1. TaW$_3$Mo$_8$ (space group Cmmm): DFT-r2SCAN interband ε$_2$ at 3 eV 24, interband ε$_2$ at 5 eV 23
2. Sc$_2$ZrRh$_3$ (space group P4/mmm): DFT-r2SCAN interband ε$_2$ at 3 eV 7.9, interband ε$_2$ at 5 eV 14
3. ordered Hf$_{0.5}$Zr$_{0.5}$Ni (space group Amm2): DFT-r2SCAN interband ε$_2$ at 3 eV 16, interband ε$_2$ at 5 eV 9.8
4. Sc$_6$Pd$_5$In (space group Immm): DFT-r2SCAN interband ε$_2$ at 0.5 eV 68, interband ε$_2$ at 0.75 eV 27, interband ε$_2$ at 1 eV 14, interband ε$_2$ at 1.25 eV 9.4, interband ε$_2$ at 1.5 eV 7.7, interband ε$_2$ at 2 eV 6.4
5. Pd$_7$AgP$_2$ (space group I4/mmm): DFT-r2SCAN interband ε$_2$ at 0.5 eV 85, interband ε$_2$ at 0.75 eV 45, interband ε$_2$ at 1 eV 36, interband ε$_2$ at 1.25 eV 32, interband ε$_2$ at 1.5 eV 19, interband ε$_2$ at 2 eV 15
6. MnCr$_2$VO$_8$ (space group Cmmm): r2SCAN+U interband ε$_2$ at 3 eV 8.3, interband ε$_2$ at 5 eV 7.1
7. Th3Al2 (space group P4/mbm): DFT-r2SCAN interband ε$_2$ at 0.5 eV 108, interband ε$_2$ at 0.75 eV 75, interband ε$_2$ at 1 eV 54, interband ε$_2$ at 1.25 eV 47, interband ε$_2$ at 1.5 eV 37, interband ε$_2$ at 2 eV 27
8. MgNiPt$_2$ (space group Cmmm): DFT-r2SCAN interband ε$_2$ at 0.5 eV 65, interband ε$_2$ at 0.75 eV 46, interband ε$_2$ at 1 eV 37, interband ε$_2$ at 1.25 eV 27, interband ε$_2$ at 1.5 eV 23, interband ε$_2$ at 2 eV 18
9. Ti$_3$AlC (space group Cmcm): DFT-r2SCAN interband ε$_2$ at 3 eV 14, interband ε$_2$ at 5 eV 10
10. Zr$_2$AlSb$_3$ (space group P$\bar{4}$m2): DFT-r2SCAN interband ε$_2$ at 0.5 eV 27, interband ε$_2$ at 0.75 eV 19, interband ε$_2$ at 1 eV 16, interband ε$_2$ at 1.25 eV 15, interband ε$_2$ at 1.5 eV 13, interband ε$_2$ at 2 eV 13
11. Hf$_3$CoAl$_3$Si$_2$ (space group P$\bar{6}$2m): DFT-r2SCAN interband ε$_2$ at 0.5 eV 52, interband ε$_2$ at 0.75 eV 29, interband ε$_2$ at 1 eV 27, interband ε$_2$ at 1.25 eV 25, interband ε$_2$ at 1.5 eV 24, interband ε$_2$ at 2 eV 25
12. LaScNi$_4$ (space group F$\bar{4}$3m): DFT-r2SCAN interband ε$_2$ at 3 eV 16, interband ε$_2$ at 5 eV 6.9
13. YPt5 (space group Cmmm): DFT-r2SCAN interband ε$_2$ at 0.5 eV 86, interband ε$_2$ at 0.75 eV 57, interband ε$_2$ at 1 eV 48, interband ε$_2$ at 1.25 eV 32, interband ε$_2$ at 1.5 eV 26, interband ε$_2$ at 2 eV 23
14. Mg$_4$Ag$_{15}$Ga (space group P4/mmm): DFT-r2SCAN interband ε$_2$ at 0.5 eV 49, interband ε$_2$ at 0.75 eV 16, interband ε$_2$ at 1 eV 7.5, interband ε$_2$ at 1.25 eV 4.2, interband ε$_2$ at 1.5 eV 2.5, interband ε$_2$ at 2 eV 2.6
15. CoIr$_2$ (space group I4/mmm): DFT-r2SCAN interband ε$_2$ at 3 eV 17, interband ε$_2$ at 5 eV 6.6
16. ThTl$_3$ (space group Pm$\bar{3}$m): DFT-r2SCAN interband ε$_2$ at 0.5 eV 58, interband ε$_2$ at 0.75 eV 45, interband ε$_2$ at 1 eV 38, interband ε$_2$ at 1.25 eV 33, interband ε$_2$ at 1.5 eV 31, interband ε$_2$ at 2 eV 16
17. SrScZn$_2$Ga$_2$ (space group P$\bar{3}$m1): DFT-r2SCAN interband ε$_2$ at 3 eV 13, interband ε$_2$ at 5 eV 6.4
18. YCu$_4$As$_2$ (space group P4$_2$/mnm): DFT-r2SCAN interband ε$_2$ at 0.5 eV 25, interband ε$_2$ at 0.75 eV 15, interband ε$_2$ at 1 eV 9.9, interband ε$_2$ at 1.25 eV 14, interband ε$_2$ at 1.5 eV 20, interband ε$_2$ at 2 eV 18
19. Nb$_2$MoGa$_2$ (space group P4/mbm): DFT-r2SCAN interband ε$_2$ at 3 eV 20, interband ε$_2$ at 5 eV 11
20. Sr$_3$Ni$_2$P$_3$ (space group Cmcm): DFT-r2SCAN interband ε$_2$ at 0.5 eV 9.0, interband ε$_2$ at 0.75 eV 13, interband ε$_2$ at 1 eV 9.7, interband ε$_2$ at 1.25 eV 13, interband ε$_2$ at 1.5 eV 11, interband ε$_2$ at 2 eV 11
21. Y$_4$Pd$_{15}$Sb (space group P4/mmm): DFT-r2SCAN interband ε$_2$ at 0.5 eV 44, interband ε$_2$ at 0.75 eV 27, interband ε$_2$ at 1 eV 20, interband ε$_2$ at 1.25 eV 17, interband ε$_2$ at 1.5 eV 17, interband ε$_2$ at 2 eV 18
22. Sc$_2$HfAl$_6$ (space group P6/mmm): DFT-r2SCAN interband ε$_2$ at 0.5 eV 33, interband ε$_2$ at 0.75 eV 31, interband ε$_2$ at 1 eV 27, interband ε$_2$ at 1.25 eV 26, interband ε$_2$ at 1.5 eV 23, interband ε$_2$ at 2 eV 18
23. Y$_{12}$Ni$_6$Te (space group Im$\bar{3}$): DFT-r2SCAN interband ε$_2$ at 3 eV 12, interband ε$_2$ at 5 eV 5.4
24. Zr$_3$Pt$_2$CuAl$_3$ (space group P$\bar{6}$2m): DFT-r2SCAN interband ε$_2$ at 0.5 eV 45, interband ε$_2$ at 0.75 eV 50, interband ε$_2$ at 1 eV 45, interband ε$_2$ at 1.25 eV 35, interband ε$_2$ at 1.5 eV 35, interband ε$_2$ at 2 eV 26